Simulation summary

one H dopant at a first-layer Rh lattice site of the Rh(111) slab, H sits at the side of the vacancy, whose formation is included by BEEF-vdW on rescaled rev-vdW-DF2 geometries (remark: the same calculation in rev-vdW-DF2 missed its lab check on pure metals) -> substitution energy (H taken from gaseous ½ H2, Rh returned to solid Rh) 0.92 eV, segregation energy (from the like site 4.3 Å deep, negative if this site is favored) -1.06 eV
substitutional Hf on one Si site 0.5 Å below the Si-terminated (112) surface of tetragonal MoSi₂ by r2SCAN+rVV10 on rescaled rev-vdW-DF2 geometries (remark: the same calculation in rev-vdW-DF2 missed its lab check on pure metals) -> substitution energy (Hf taken from solid Hf, Si returned to solid Si) 0.03 eV, segregation energy (from the like site 4.4 Å deep, negative if this site is favored) -1.12 eV